Crystal  Symmetry  System  Theory  Remark  Result
wurtzite-stannite MgCu2SiS4  -  W dopant on a Cu site, 1 out of 8  optB88-vdW  -  net magnetic moment of the simulation cell (spin only) 1 μB; largest atomic spin magnetic moment 0.677 μB
Y2SSeH2  No. 164  neutral Y monovacancy, supercell of 24 atoms  PBEsol+SOC  doubtful: the moment doesn't fit the electron count, so bands are partly filled on this k-mesh  net magnetic moment of the simulation cell (spin only) 2.647 μB; largest atomic spin magnetic moment 0.162 μB; magnitude of the largest atomic orbital magnetic moment 0.006 μB